Simulation summary

rhombohedral Pb6CdSTe6 (space group R3m, No. 160), +1.5% biaxial strain in the (0001) plane, other dimensions held by HSE06 → calculated electronic band gap 1.07 eV
cubic Cs2NaIrCl6 (space group Fm-3m, No. 225), -0.8% uniaxial strain along [110] by PBEsol → volume 26.5 Å³ per atom
ZnHfN2 (space group I-42d), +2.4% biaxial strain in the (001) plane by PBEsol → volume 13.5 Å³ per atom
monoclinic Cs4Au2HCl (space group P2/m, No. 10) by HSE06 → a 8.668 Å, b-axis lattice constant 5.004 Å, lattice parameter c 8.813 Å, theoretical density 4.421 g/cc, ⟨d_NN⟩ 3.484 Å, angle between the a and c axes of the conventional cell 109.1 °
orthorhombic Pd3Au (space group Cmmm, No. 65) by HSE06 → density of states within about 0.2 eV of the Fermi energy 0.985 states/eV per atom
trigonal GeBi4STe6 (space group P-3m1, No. 164) by LDA → volume 30.5 Å³ per atom
Mg2PH (space group R-3m) by PET-OMat-S (machine-learned potential) (remark: doubtful: it relaxed to a cell whose proportions differ from the given one's by over 8%) → lowest optical-branch frequency at the BZ center (negative for an imaginary mode) -280.7 cm-1
trigonal BaSrCa2O2Te2 (space group P3m1, No. 156) by r²SCAN+D3(BJ) → static ε_r 11.0